bare (1̄11) surface of monoclinic HfO₂, surface Hf atom (bonded to 5 O, and to O of the adsorbate; 1.0 Å below the adsorbate-free surface's top heavy atom) beside intact adsorbed acetone, coverage 0.76 per nm²
functional: r²SCAN+rVV10
remark: a bond of the surface opens
shortest bond length Hf-O: 2.05 Å
longest bond length Hf-O: 2.24 Å
bond length Hf-O (to the adsorbate): 1.97 Å